First-principles data

Mg2ZnAl (space group P4mm)
functional: HSE06 hybrid DFT
remark: doubtful: it includes the strain energy of another functional's geometry
energy difference ΔE with respect to the P63/mmc phase: -33.70 meV atom⁻¹

ordered AgIn0.5Ga0.5O2 (space group P-3m1)
functional: M06-HF
optical transition energy (median): 16.40 eV

B1 BaS, (111) biaxial strain, ε∥ = +2.4%, ε⊥ = 0
functional: G0W0+BSE
BSE refractive index at 589 nm: 2.226
lab value: unstrained BaS (B1, rock salt, Fm-3m): refractive index = 2.155 (at 589 nm)

Sr2CaMgCl8 (space group Cmmm), (100)-plane biaxial strain: -1%
functional: HSE06 hybrid DFT
computed lowest direct bandgap: 6.201 eV
elastic strain energy: 1.375 meV atom⁻¹
half-trace of the in-plane stress tensor (compression negative): -0.743 GPa

Y4Bi2Se9 (space group P-1)
functional: MACE-MPA-0+D3(BJ) (machine-learned potential)
V/N: 27.8 Å3/atom

SnSSe (space group R3m)
functional: optB88-vdW
V/N: 24.6 Å3/atom

ordered Pb2CdO2Br0.5Cl1.5 (space group P1)
functional: r²SCAN+rVV10
directional harmonic mean hole mass ⟨1/mh*⟩⁻¹: 1.281 mₑ

ZrHf2SiC4 (space group R3m), cell parameters taken from ZrNb2SiC4
functional: HSE06 hybrid DFT
computed band gap Eg: 0.00 eV

Mg4Ta2Pd3Pt3 (space group P4/mmm)
functional: HSE06 hybrid DFT
electronic DOS in a window of about ±0.4 eV centered on the Fermi energy: 0.346 states/eV per atom

LaHBrI (space group P-3m1)
functional: rev-vdW-DF2
frequency of the lowest Γ-point optical mode (negative values denote imaginary frequencies): 21.40 cm-1

Cs2SrF4 (space group I4/mmm)
functional: HSE06 hybrid DFT
remark: doubtful: it includes the strain energy of another functional's geometry
ΔHf: -3.30 eV atom⁻¹

InGa2TiP4 (space group P-42m), cell parameters taken from InGa2AlP4
functional: HLE17
computed band gap Eg: 0.00 eV

Co2Se3 (space group P21/m)
functional: HSE06 hybrid DFT
computed band gap Eg: 0.00 eV

Au9CuAg2 (space group Cmmm), at p = 8 GPa
functional: vdW-DF-C09
electronic DOS in a window of about ±0.4 eV centered on the Fermi energy: 0.258 states/eV per atom

MgMnCo2 (space group R-3m), cell parameters taken from MgMnRh2
functional: PBEsol+DMFT
computed band gap Eg: 0.00 eV

As2SSe2 (space group C2/m), at p = 0.5 GPa
functional: rev-vdW-DF2
computed band gap Eg: 0.59 eV
lab value: As2SSe2 (amorphous) at ambient pressure: optical gap = 1.62 eV (298 K, photon energy where absorption coefficient is about 8 cm-1, optical transmission)